Simulation summary

Task: estimate the r2SCAN meta-GGA result for YThIr2 (Amm2).
Answer: magnetic moment 0.00 μB/atom

Q: What does r2SCAN meta-GGA give for GdAl4 (Imma)?
A: The magnetic moment is 0.00 μB/atom.

Q: What does r2SCANh give for Ga15Cu16SbTe16S16 (P1)?
A: The magnetic moment is 0.00 μB/atom.

Q: What does r2SCAN+D4 give for La3NS3 (Pnma)?
A: The magnetic moment is 0.00 μB/atom.